Calculated properties

SevenNet-0 (machine-learned potential) predicts that a Zn substitutional on Al (ZnAl) (next to 4 Al, 2 Nb and 6 Ti) in Ti₂NbAl₃ (Cmmm, #65) (on 1 of 18 sublattice sites) has an energy of substitution of 0.39 eV.

PET-OMat-S (machine-learned potential) gives a Tl substitutional on In (TlIn) in K₂NaInBr₄ (P2/m, #10) (on 1 of 4 sublattice sites) an energy of substitution of -0.42 eV.

LDA gives Br substituting for Te (site 1 of 4) in Cd7Se3Te4 (R3m) (1 in 12) (remark: doubtful: it includes the strain energy of another functional's geometry) an energy of substitution of -0.13 eV.

GGA-PBEsol predicts that a Ti substitutional on Ta (TiTa) in Ta₂Co (I4/mcm, #140) (on 1 of 16 sublattice sites) has an energy of substitution of 0.02 eV.

optB88-vdW gives a Ru substitutional on Mg (Ru_Mg) in spinel MgV₂O₄ (Fd3̄m, #227) (on 1 of 4 sublattice sites) (remark: not the ground state; doubtful: it includes the strain energy of another functional's geometry) an energy of substitution of 6.75 eV.

LDA predicts that Rh substituting for Al in ZnAl2O4 spinel (Fd-3m) (1 in 8) (remark: doubtful: it includes the strain energy of another functional's geometry) has an energy of substitution of 6.23 eV.

r²SCAN+D3(BJ)-ATM predicts that a Sn substitutional on In (SnIn) (site 1 of 5) in In₅AlP₄Sb₂ (P1, #1) (on 1 of 20 sublattice sites) (remark: doubtful) has an energy of substitution of 0.90 eV.

MACE-MPA-0 (machine-learned potential) predicts that a Bi substitutional on Sc (BiSc) in ScHfZr₂N (P2/m, #10) (on 1 of 6 sublattice sites) has an energy of substitution of -0.30 eV.

HSE gives As substituting for Te (site 6 of 7) in CdHg6Te7 (Cm) (1 in 21) an energy of substitution of 1.26 eV.

r²SCAN+D3(BJ)-ATM gives a Sc substitutional on Hf (ScHf) in HfPd₆Al (P4/mmm, #123) (on 1 of 4 sublattice sites) an energy of substitution of 0.14 eV.

AM05 predicts that Ti substituting for Sb in Cu3SbSe4 (I-42m) (1 in 4) (remark: doubtful: it includes the strain energy of another functional's geometry) has an energy of substitution of -2.17 eV.

r²SCAN predicts that a Sn substitutional on Ge (Sn_Ge) (site 2 of 4) in Ta₅V₅Ge₆ (Amm2, #38) (on 1 of 12 sublattice sites) has an energy of substitution of 1.65 eV.

r²SCAN+rVV10+SOC predicts that a Pt substitutional on Ta (PtTa) (site 1 of 2) in 4Hb-tantalum disulfide (on 1 of 12 sublattice sites) (remark: doubtful: it includes the strain energy of another functional's geometry) has an energy of substitution of 3.03 eV.

GGA-PBEsol predicts that O substituting for N (site 4 of 5) in Ti6Cr2C3N5 (P1) (1 in 10) has an energy of substitution of -1.68 eV.

OFR2 gives Ni substituting for Ge in Cr3Ge (Pm-3n) (1 in 8) (remark: doubtful: it includes the strain energy of another functional's geometry) an energy of substitution of 0.68 eV.

GGA-PBEsol gives Ba substituting for Sr in SrSi2 (R-3m) (1 in 8) an energy of substitution of 0.16 eV.

PET-OMat-S (machine-learned potential) gives a S substitutional on Sb (SSb) (site 2 of 3) in Ga₅Al₂P₄Sb₃ (Cm, #8) (on 1 of 9 sublattice sites) an energy of substitution of -0.96 eV.

HSE predicts that an O substitutional on N (ON) (site 3 of 3) in Ti₄Nb₂CN₅ (C2/m, #12) (on 1 of 15 sublattice sites) has an energy of substitution of -1.62 eV.

r²SCAN predicts that a P substitutional on B (PB) in MgRh₂PtB (P4/mmm, #123) (on 1 of 8 sublattice sites) has an energy of substitution of 0.54 eV.

SevenNet-0+D3(BJ) (machine-learned potential) predicts that Ga substituting for In in YInO3 (Pnma) (1 in 8) has an energy of substitution of -0.70 eV.

rVV10 gives a Lu substitutional on Sn (LuSn) (3-fold site) in tritin tetroxide (Sn₃O₄) (P2₁/c, #14) (on 1 of 12 sublattice sites) an energy of substitution of -2.15 eV.

MACE-MPA-0 (machine-learned potential) predicts that a N substitutional on Ge (NGe) (site 2 of 7) in SnGe₁₁ (R3, #146) (on 1 of 44 sublattice sites) has an energy of substitution of 2.04 eV.

rev-vdW-DF2 predicts that Ga substituting for Pb (site 1 of 3) in Pb3CdSn2Se6 (P1) (1 in 6) (remark: doubtful: it includes the strain energy of another functional's geometry) has an energy of substitution of 0.79 eV.

MACE-MPA-0 (machine-learned potential) gives a Co substitutional on Ni (CoNi) in Y₅NiPb₃ (P6₃/mcm, #193) (on 1 of 4 sublattice sites) an energy of substitution of 0.53 eV.

GGA-PBEsol gives Ge substituting for In (site 2 of 3) in In3PAs2 (P21) (1 in 12) (remark: doubtful) an energy of substitution of 0.96 eV.

PET-OMat-S (machine-learned potential) gives P substituting for N in ZnTiN2 (I-42d) (1 in 16) an energy of substitution of 1.91 eV.

BEEF-vdW gives a Ga substitutional on B (GaB) in Y₂Ru₂BSi₂ (C2/m, #12) (on 1 of 4 sublattice sites) (remark: doubtful: it includes the strain energy of another functional's geometry) an energy of substitution of 1.71 eV.

optB88-vdW predicts that Cd substituting for Mg (site 1 of 2) in Mg3HfAu4 (P4/mmm) (1 in 12) (remark: doubtful: it includes the strain energy of another functional's geometry) has an energy of substitution of 0.93 eV.

WC predicts that a Cl substitutional on S (ClS) (next to 4 Cd) in ordered Mg₀.₂Cd₀.₈S₀.₄Se₀.₆ (Cm, #8) (on 1 of 6 sublattice sites) (remark: doubtful: it includes the strain energy of another functional's geometry) has an energy of substitution of 0.45 eV.

LDA predicts that Sb substituting for Pb (6-fold site) in Pd3Pb2Se2 (R-3m) (1 in 8) (remark: doubtful: it includes the strain energy of another functional's geometry) has an energy of substitution of 0.39 eV.

GGA-PBEsol gives a Sn substitutional on Cu (SnCu) in cubic copper nitride (on 1 of 24 sublattice sites) (remark: doubtful) an energy of substitution of 0.50 eV.

r²SCAN gives a Br substitutional on Cl (BrCl) (site 2 of 2) in SrTl₂SnCl₆ (R3, #146) (on 1 of 18 sublattice sites) an energy of substitution of 0.33 eV.